Computed values

r2SCAN+rVV10 run on hydroxylated m-ZrO2(-111) with 2.3 terminal OH, 2.3 bridging OH and 2.3 adsorbed H2O per nm², band of the free O-H stretch of hydrogen-bonded OH2 bonded to Zr (3 modes per cell), 1.3 nm² cell (remark: such values missed their lab check in r2SCAN+rVV10) finished: intensity-weighted centroid of the harmonic frequencies = 3719 cm⁻¹, harmonic band position after H → D exchange = 2706 cm⁻¹
r2SCAN on r2SCAN+rVV10 geometries run on amorphous SiBCN with 8 at.% H (Si28B24N54C8H10 model), reaction B-C + HF → B-F + H-C of one molecule with one B-C bond, at one 1.59 Å bond picked for a low transition state, with the attacked B bonded to 2 N and 1 C, and the leaving C to 3 B and 1 Si at angles of 99°, 116° and 126° to the bond (remark: barely checked against measurements; the glass is a bond-switching model; this glass's gap and easiest reactions may be those of defects; probably about 0.2 eV too low, to judge by coupled cluster on molecules) finished: energy of the transition state with respect to the separated reactants (free molecule and glass) = 0.22 eV, activation barrier ΔE‡ referenced to the molecule's most stable precursor state at the bond = 0.88 eV
PBE0-D3(BJ)//ωB97X-D3(BJ) run on gas-phase dissociative electron attachment e⁻ + CoCl(tmeda) → CoCl⁻ + tmeda, tmeda: tetramethylethylenediamine (remark: not checked against measurements) finished: thermodynamic threshold (T = 0 K) = 0.68 eV
PBEsol ΔSCF on r2SCAN+rVV10 geometries run on amorphous SiO2 with 4.1 OH per nm², O atom (in O2S; bonded to S, and to Si of the surface; accepting an H bond from O) of reacted SO2 (inserted into a surface Si-O bond), coverage 0.69 per nm² (remark: not checked against measurements; one small patch, and a learned potential made the glass; the surface is metastable, as it has a lower form; other products may be lower) finished: O 1s binding energy minus that of O bonded to S in gaseous SO2 = -0.96 eV
HSE06 run on V_O in a-Ga-Zn-O (Ga:Zn = 1:1), 162-atom sample no. 4 (remark: a learned potential made the glass; not checked against measurements; corrected for the glass's own relaxation) finished: migration energy for long-range transport measured from the global-minimum site, charge state +2 = 1.95 eV
PBE0-D3(BJ) on r2SCAN+rVV10 geometries run on amorphous Al2O3, reaction Al-O + CH3OH → Al-OCH3 + H-O of one molecule with one Al-O bond, at one 1.81 Å bond picked as typical, with the attacked Al bonded to 4 O, and the leaving O to 4 Al at angles of 105°, 106° and 109° to the bond (remark: a learned potential made the glass) finished: theoretical E_g(Γ) before the molecule arrives = 6.23 eV, theoretical zone-center band gap of the supercell with the intact molecule next to the reaction site = 6.19 eV, theoretical supercell band gap at Γ in the product state = 6.01 eV
r2SCAN ΔSCF on r2SCAN+rVV10 geometries run on clean (110)-oriented RuAl surface, O atom (bonded to S, and to Ru of the surface) of intact adsorbed SOCl2, coverage 1.00 per nm² (remark: not checked against measurements; partly dissociated, with a bond stretched by over 18%; at best metastable, as a reacted form is lower) finished: ΔE_B(O 1s) relative to S-bonded O in SOCl2 gas with the surface's pre-adsorption work function added = -3.54 eV, O 1s XPS shift due to initial-state effects, relative to S-bound O in SOCl2 vapor, after adding the work function of the surface without adsorbate = -0.26 eV, screening term in ΔE_B(O 1s) relative to S-bound O in SOCl2(g), with the adsorbate-free work function φ added to the Fermi-referenced E_B = -3.28 eV
HSE06 run on zinc-blende ZnS, sulfur divacancy (VS–VS), in its lowest form at each charge (remark: not checked against measurements) finished: lowest diagonal component of the elastic dipole tensor in its principal axes, for charge state -2 and a Fermi level at the valence band edge (positive if it swells the crystal) = -23.1 eV, median eigenvalue of P_ij for q = -2 and E_F = E_v (positive = lattice expansion) = -19.3 eV, highest elastic dipole principal value for the defect with charge -2, Fermi level at the top of the valence band (expansion positive) = -13.1 eV